Within PET-OMat-S (machine-learned potential), FeCuNi3 (Imm2) is found to have a bulk modulus K of 174 GPa. monoclinic RuMo$_3$ (P2$_1$/m, no. 11) (at 3 gigapascals) was studied in PBEsol, where its density of states N(E) averaged over approximately E$_F$ ± 0.2 eV equals 0.923 states/eV per atom. trigonal Pb$_3$Sn$_3$S$_4$Se$_2$ (P3m1, no. 156) (-1% axial strain in the [11-20] direction) was studied in HSE06 (remark: doubtful: the cells may differ in a second way, such as a distortion that only some of them made, so their differences needn't come from the stated change), where its computed minimum direct energy gap equals 0.429 eV and its ΔE vs. the undeformed cell equals -0.865 meV/atom. tetragonal Ba$_3$Ni$_2$O$_6$ (I4/mmm, no. 139) (-1.6% (100) biaxial strain) was studied in PBEsol, where its density of states N(E) averaged over approximately E$_F$ ± 0.4 eV equals 0.616 states/eV per atom, its spin polarization ratio near the Fermi energy equals 1.62 % and its maximum atom-resolved spin moment equals 0.413 μB.